According to DD-r²SCAN, a nearest-neighbor Cuᵢ–In_Hf pair in monoclinic HfO₂ (in its lowest form at each charge) (remark: the supercell may bias an open shell's anisotropy; not checked against measurements) has a lowest eigenvalue of the elastic dipole tensor in charge state +1, with the Fermi level at the VBM (positive for lattice expansion) of 4.7 eV, an elastic dipole P_mid (intermediate eigenvalue, positive for outward expansion of the crystal), charge +1, EF = VBM of 11.1 eV and a largest principal value of the elastic dipole tensor in charge state +1 with the Fermi level at the VBM (positive for lattice expansion) of 15.6 eV.
At the DFT-r2SCAN level, Pt on Ga's site in CuAu-I ordered InGaAs2 [P-4m2] (an ordered alloy, in its lowest form at each charge) (remark: not checked against measurements) shows a P_min (q = 0), lowest principal value of the elastic dipole tensor Pij (P > 0 for expansion) of -5.8 eV, an intermediate eigenvalue of the elastic dipole tensor in charge state 0 (positive for lattice expansion) of -1.9 eV and a highest principal component of the elastic dipole tensor, P_max (charge state 0, positive for expansion of the host) of 4.5 eV.
According to DD-r²SCAN, As on Ge's site next to N on Ge's site in diamond-cubic Ge [Fd-3m] (in its lowest form at each charge) has a P_min (q = 0), lowest principal value of the elastic dipole tensor Pij (P > 0 for expansion) of -15.7 eV, an intermediate eigenvalue of the elastic dipole tensor in charge state 0 (positive for lattice expansion) of -15.7 eV and a highest principal component of the elastic dipole tensor, P_max (charge state 0, positive for expansion of the host) of 5.6 eV.
At the DD-r²SCAN level, Al on Si's site next to C on O's site in alpha-quartz SiO2 [P3221] (in its lowest form at each charge) (remark: depends on the cell's size; not checked against measurements) shows a lowest eigenvalue of the elastic dipole tensor in charge state +1, with the Fermi level at the VBM (positive for lattice expansion) of -19.5 eV, an elastic dipole P_mid (intermediate eigenvalue, positive for outward expansion of the crystal), charge +1, EF = VBM of 6.7 eV and a largest principal value of the elastic dipole tensor in charge state +1 with the Fermi level at the VBM (positive for lattice expansion) of 12.3 eV.
At the DFT-HSE06 level, a nearest-neighbor V_Hf–Ti_Hf pair in zircon-type HfO₄Si (in its lowest form at each charge) (remark: not checked against measurements) shows a lowest eigenvalue of the elastic dipole tensor in charge state -2, with the Fermi level at the VBM (positive for lattice expansion) of -5.8 eV, an elastic dipole P_mid (intermediate eigenvalue, positive for outward expansion of the crystal), charge -2, EF = VBM of 5.5 eV and a largest principal value of the elastic dipole tensor in charge state -2 with the Fermi level at the VBM (positive for lattice expansion) of 8.7 eV.
According to DD-r²SCAN, a nearest-neighbor Hᵢ–N_O pair in theta-Al₂O₃ (in its lowest form at each charge) (remark: the pair may not be bound; not checked against measurements) has a lowest eigenvalue of the elastic dipole tensor in charge state -2, with the Fermi level at the VBM (positive for lattice expansion) of 9.6 eV, an elastic dipole P_mid (intermediate eigenvalue, positive for outward expansion of the crystal), charge -2, EF = VBM of 11.1 eV and a largest principal value of the elastic dipole tensor in charge state -2 with the Fermi level at the VBM (positive for lattice expansion) of 19.2 eV.
According to DFT-HSE06, a nearest-neighbor Ta_Sn–Ga_Sn pair in tetragonal rutile O₂Sn (in its lowest form at each charge) (remark: the supercell may bias an open shell's anisotropy; not checked against measurements) has a lowest eigenvalue of the elastic dipole tensor in charge state +1, with the Fermi level at the VBM (positive for lattice expansion) of -13.6 eV, an elastic dipole P_mid (intermediate eigenvalue, positive for outward expansion of the crystal), charge +1, EF = VBM of -9.5 eV and a largest principal value of the elastic dipole tensor in charge state +1 with the Fermi level at the VBM (positive for lattice expansion) of 1.4 eV.
At the DD-r²SCAN level, a nearest-neighbor Oᵢ–Au_Si pair in c-Si (in its lowest form at each charge) shows a lowest eigenvalue of the elastic dipole tensor in charge state -1, with the Fermi level at the VBM (positive for lattice expansion) of -3.1 eV, an elastic dipole P_mid (intermediate eigenvalue, positive for outward expansion of the crystal), charge -1, EF = VBM of 9.8 eV and a largest principal value of the elastic dipole tensor in charge state -1 with the Fermi level at the VBM (positive for lattice expansion) of 17.3 eV.
At the DFT-r2SCAN level, a nearest-neighbor P_Si–F_O pair in zircon-type O₄SiZr (in its lowest form at each charge) (remark: the pair may not be bound; not checked against measurements) shows a lowest eigenvalue of the elastic dipole tensor in charge state +2, with the Fermi level at the VBM (positive for lattice expansion) of 0.0 eV, an elastic dipole P_mid (intermediate eigenvalue, positive for outward expansion of the crystal), charge +2, EF = VBM of 0.2 eV and a largest principal value of the elastic dipole tensor in charge state +2 with the Fermi level at the VBM (positive for lattice expansion) of 4.8 eV.
At the DFT-HSE06 level, a nearest-neighbor W_Hf–La_Hf pair in HfO₄Zr [#7] (an ordered alloy, in its lowest form at each charge) (remark: not checked against measurements) shows a lowest eigenvalue of the elastic dipole tensor in charge state +1, with the Fermi level at the VBM (positive for lattice expansion) of 8.1 eV, an elastic dipole P_mid (intermediate eigenvalue, positive for outward expansion of the crystal), charge +1, EF = VBM of 15.5 eV and a largest principal value of the elastic dipole tensor in charge state +1 with the Fermi level at the VBM (positive for lattice expansion) of 16.0 eV.
According to DFT-r2SCAN, Ir_Ga in beta-Ga₂O₃ [#12] (in its lowest form at each charge) (remark: the supercell may bias an open shell's anisotropy; not checked against measurements) has a lowest eigenvalue of the elastic dipole tensor in charge state +2, with the Fermi level at the VBM (positive for lattice expansion) of 1.3 eV, an elastic dipole P_mid (intermediate eigenvalue, positive for outward expansion of the crystal), charge +2, EF = VBM of 4.7 eV and a largest principal value of the elastic dipole tensor in charge state +2 with the Fermi level at the VBM (positive for lattice expansion) of 6.1 eV.
According to DFT-r2SCAN, a nearest-neighbor Hf_Al–Be_Al pair in wurtzite AlN [#186] (in its lowest form at each charge) (remark: not checked against measurements) has a lowest eigenvalue of the elastic dipole tensor in charge state -1, with the Fermi level at the VBM (positive for lattice expansion) of -2.2 eV, an elastic dipole P_mid (intermediate eigenvalue, positive for outward expansion of the crystal), charge -1, EF = VBM of 10.9 eV and a largest principal value of the elastic dipole tensor in charge state -1 with the Fermi level at the VBM (positive for lattice expansion) of 12.3 eV.
According to DFT-r2SCAN, a nearest-neighbor Mg_Zr–Ge_Zr pair in monoclinic O₂Zr (in its lowest form at each charge) (remark: not checked against measurements) has a lowest eigenvalue of the elastic dipole tensor in charge state -2, with the Fermi level at the VBM (positive for lattice expansion) of -15.4 eV, an elastic dipole P_mid (intermediate eigenvalue, positive for outward expansion of the crystal), charge -2, EF = VBM of -1.2 eV and a largest principal value of the elastic dipole tensor in charge state -2 with the Fermi level at the VBM (positive for lattice expansion) of 4.2 eV.
At the DD-r²SCAN level, a nearest-neighbor Si_C–Al_Si pair in 4H-CSi [#186] (in its lowest form at each charge) (remark: the pair may not be bound; not checked against measurements) shows a lowest eigenvalue of the elastic dipole tensor in charge state -1, with the Fermi level at the VBM (positive for lattice expansion) of 27.4 eV, an elastic dipole P_mid (intermediate eigenvalue, positive for outward expansion of the crystal), charge -1, EF = VBM of 27.5 eV and a largest principal value of the elastic dipole tensor in charge state -1 with the Fermi level at the VBM (positive for lattice expansion) of 27.5 eV.
At the DFT-HSE06 level, interstitial Hf in cubic BAs [F-43m] (in the lowest form on its migration path) (remark: not checked against measurements) shows a lowest eigenvalue of the elastic dipole tensor in charge state +2, with the Fermi level at the VBM (positive for lattice expansion) of 21.8 eV, an elastic dipole P_mid (intermediate eigenvalue, positive for outward expansion of the crystal), charge +2, EF = VBM of 26.6 eV and a largest principal value of the elastic dipole tensor in charge state +2 with the Fermi level at the VBM (positive for lattice expansion) of 26.6 eV.
At the DD-r²SCAN level, F on O's site next to Sr on La's site in hexagonal La2O3 [P-3m1] (in its lowest form at each charge) (remark: not checked against measurements) shows a P_min (q = 0), lowest principal value of the elastic dipole tensor Pij (P > 0 for expansion) of 0.8 eV, an intermediate eigenvalue of the elastic dipole tensor in charge state 0 (positive for lattice expansion) of 3.7 eV and a highest principal component of the elastic dipole tensor, P_max (charge state 0, positive for expansion of the host) of 4.4 eV.
According to DFT-HSE06, a nearest-neighbor Hᵢ–Ge_Y pair in cubic O₃Y₂ [#206] (in its lowest form at each charge) (remark: the pair may not be bound; not checked against measurements) has a lowest eigenvalue of the elastic dipole tensor in charge state -2, with the Fermi level at the VBM (positive for lattice expansion) of 6.1 eV, an elastic dipole P_mid (intermediate eigenvalue, positive for outward expansion of the crystal), charge -2, EF = VBM of 11.2 eV and a largest principal value of the elastic dipole tensor in charge state -2 with the Fermi level at the VBM (positive for lattice expansion) of 13.4 eV.
According to DFT-HSE06, a nearest-neighbor Mg_Ga–Cd_Ga pair in wurtzite GaN [#186] (in its lowest form at each charge) (remark: not checked against measurements) has a P_min (q = 0), lowest principal value of the elastic dipole tensor Pij (P > 0 for expansion) of 11.2 eV, an intermediate eigenvalue of the elastic dipole tensor in charge state 0 (positive for lattice expansion) of 14.3 eV and a highest principal component of the elastic dipole tensor, P_max (charge state 0, positive for expansion of the host) of 18.7 eV.
According to DFT-r2SCAN, a nearest-neighbor P_In–Mg_In pair in zinc-blende InP [#216] (in its lowest form at each charge) has a lowest eigenvalue of the elastic dipole tensor in charge state -1, with the Fermi level at the VBM (positive for lattice expansion) of -9.6 eV, an elastic dipole P_mid (intermediate eigenvalue, positive for outward expansion of the crystal), charge -1, EF = VBM of -9.3 eV and a largest principal value of the elastic dipole tensor in charge state -1 with the Fermi level at the VBM (positive for lattice expansion) of -0.1 eV.
At the DD-r²SCAN level, a nearest-neighbor N_O–F_O pair in rhombohedral AlLaO₃ (in its lowest form at each charge) (remark: rough, as the host's stress is far from linear; the supercell may bias an open shell's anisotropy; not checked against measurements) shows a lowest eigenvalue of the elastic dipole tensor in charge state +1, with the Fermi level at the VBM (positive for lattice expansion) of 1.6 eV, an elastic dipole P_mid (intermediate eigenvalue, positive for outward expansion of the crystal), charge +1, EF = VBM of 5.5 eV and a largest principal value of the elastic dipole tensor in charge state +1 with the Fermi level at the VBM (positive for lattice expansion) of 6.1 eV.
According to DFT-HSE06, a nearest-neighbor N_O–Al_Sc pair in bixbyite O₃Sc₂ (in its lowest form at each charge) (remark: the pair may not be bound; not checked against measurements) has a lowest eigenvalue of the elastic dipole tensor in charge state -1, with the Fermi level at the VBM (positive for lattice expansion) of -6.7 eV, an elastic dipole P_mid (intermediate eigenvalue, positive for outward expansion of the crystal), charge -1, EF = VBM of -6.2 eV and a largest principal value of the elastic dipole tensor in charge state -1 with the Fermi level at the VBM (positive for lattice expansion) of -3.0 eV.
At the DFT-HSE06 level, a nearest-neighbor V_C–Sb_C pair in cubic diamond (C) (in the lowest form on its migration path) (remark: depends on the cell's size; the same calculation in r2SCAN missed its lab check) shows a lowest eigenvalue of the elastic dipole tensor in charge state -1, with the Fermi level at the VBM (positive for lattice expansion) of -2.9 eV, an elastic dipole P_mid (intermediate eigenvalue, positive for outward expansion of the crystal), charge -1, EF = VBM of 48.4 eV and a largest principal value of the elastic dipole tensor in charge state -1 with the Fermi level at the VBM (positive for lattice expansion) of 48.4 eV.
At the DFT-HSE06 level, O on As's site next to Zn on Ga's site in zinc-blende GaAs [F-43m] (in its lowest form at each charge) shows a P_min (q = 0), lowest principal value of the elastic dipole tensor Pij (P > 0 for expansion) of -10.4 eV, an intermediate eigenvalue of the elastic dipole tensor in charge state 0 (positive for lattice expansion) of -10.4 eV and a highest principal component of the elastic dipole tensor, P_max (charge state 0, positive for expansion of the host) of -1.4 eV.
At the DFT-r2SCAN level, F on O's site next to Hf on Ge's site in α-quartz GeO2 [P3121] (in its lowest form at each charge) (remark: not checked against measurements) shows a lowest eigenvalue of the elastic dipole tensor in charge state +1, with the Fermi level at the VBM (positive for lattice expansion) of -1.1 eV, an elastic dipole P_mid (intermediate eigenvalue, positive for outward expansion of the crystal), charge +1, EF = VBM of 3.7 eV and a largest principal value of the elastic dipole tensor in charge state +1 with the Fermi level at the VBM (positive for lattice expansion) of 5.9 eV.
According to DD-r²SCAN, a nearest-neighbor V_Te–V_Cd pair in zinc-blende CdTe [#216] (in its lowest form at each charge) (remark: not checked against measurements) has a lowest eigenvalue of the elastic dipole tensor in charge state +2, with the Fermi level at the VBM (positive for lattice expansion) of 4.0 eV, an elastic dipole P_mid (intermediate eigenvalue, positive for outward expansion of the crystal), charge +2, EF = VBM of 6.5 eV and a largest principal value of the elastic dipole tensor in charge state +2 with the Fermi level at the VBM (positive for lattice expansion) of 9.6 eV.
At the HSEsol level, a nearest-neighbor Hᵢ–Li_Be pair in wurtzite BeO (in its lowest form at each charge) (remark: not checked against measurements) shows a lowest eigenvalue of the elastic dipole tensor in charge state +1, with the Fermi level at the VBM (positive for lattice expansion) of 6.4 eV, an elastic dipole P_mid (intermediate eigenvalue, positive for outward expansion of the crystal), charge +1, EF = VBM of 6.5 eV and a largest principal value of the elastic dipole tensor in charge state +1 with the Fermi level at the VBM (positive for lattice expansion) of 16.1 eV.
At the DD-r²SCAN level, a nearest-neighbor Si_B–S_N pair in c-BN (in its lowest form at each charge) (remark: not checked against measurements) shows a P_min (q = 0), lowest principal value of the elastic dipole tensor Pij (P > 0 for expansion) of 31.4 eV, an intermediate eigenvalue of the elastic dipole tensor in charge state 0 (positive for lattice expansion) of 48.7 eV and a highest principal component of the elastic dipole tensor, P_max (charge state 0, positive for expansion of the host) of 65.9 eV.
According to HSEsol, a nearest-neighbor Li_Mg–B_Mg pair in MgO [#225] (in its lowest form at each charge) (remark: not checked against measurements) has a P_min (q = 0), lowest principal value of the elastic dipole tensor Pij (P > 0 for expansion) of -3.3 eV, an intermediate eigenvalue of the elastic dipole tensor in charge state 0 (positive for lattice expansion) of -1.1 eV and a highest principal component of the elastic dipole tensor, P_max (charge state 0, positive for expansion of the host) of 5.1 eV.
At the DFT-r2SCAN level, a nearest-neighbor V_Cu–Mg_Cu pair in cuprite (Cu₂O) (in its lowest form at each charge) (remark: not checked against measurements) shows a P_min (q = 0), lowest principal value of the elastic dipole tensor Pij (P > 0 for expansion) of -19.1 eV, an intermediate eigenvalue of the elastic dipole tensor in charge state 0 (positive for lattice expansion) of -14.7 eV and a highest principal component of the elastic dipole tensor, P_max (charge state 0, positive for expansion of the host) of -13.6 eV.
At the DFT-HSE06 level, a nearest-neighbor Oᵢ–Hf_Si pair in beta-N₄Si₃ [#176] (in its lowest form at each charge) (remark: not checked against measurements) shows a lowest eigenvalue of the elastic dipole tensor in charge state -2, with the Fermi level at the VBM (positive for lattice expansion) of 12.9 eV, an elastic dipole P_mid (intermediate eigenvalue, positive for outward expansion of the crystal), charge -2, EF = VBM of 26.5 eV and a largest principal value of the elastic dipole tensor in charge state -2 with the Fermi level at the VBM (positive for lattice expansion) of 31.9 eV.
According to DFT-HSE06, Au_Zn in wurtzite OZn [#186] (in its lowest form at each charge) (remark: not checked against measurements) has a P_min (q = 0), lowest principal value of the elastic dipole tensor Pij (P > 0 for expansion) of 3.5 eV, an intermediate eigenvalue of the elastic dipole tensor in charge state 0 (positive for lattice expansion) of 5.8 eV and a highest principal component of the elastic dipole tensor, P_max (charge state 0, positive for expansion of the host) of 10.4 eV.
At the DFT-r2SCAN level, a nearest-neighbor V_In–Mg_In pair in bixbyite In₂O₃ (in its lowest form at each charge) (remark: the supercell may bias an open shell's anisotropy; not checked against measurements) shows a lowest eigenvalue of the elastic dipole tensor in charge state -1, with the Fermi level at the VBM (positive for lattice expansion) of -8.8 eV, an elastic dipole P_mid (intermediate eigenvalue, positive for outward expansion of the crystal), charge -1, EF = VBM of -1.0 eV and a largest principal value of the elastic dipole tensor in charge state -1 with the Fermi level at the VBM (positive for lattice expansion) of 0.9 eV.